Computed values

Formula  System  Method  Remark  Result
CH3OH* on O-precovered Ru(10-15), 8.9 O nm⁻²  1.35 nm² of surface per periodic cell  RPBE//rev-vdW-DF2  the same calculation in rev-vdW-DF2 missed its lab check on clean surfaces; the search may have missed a lower arrangement of the layer  E_ads (negative if bound) -0.37 eV; ΔE_ads relative to the clean surface (positive = weaker adsorption) 0.04 eV
PH3 adsorbed on GaN(0001), with three Cl for every four top Ga atoms  coverage 0.95 per nm², intact  rev-vdW-DF2//r²SCAN+rVV10  not checked against measurements; the slab has an unscreened polarization field; at best metastable, as a reacted form is lower in r2SCAN+rVV10; a bond of the surface opens  adsorption energy E_ads (negative = exothermic) -0.33 eV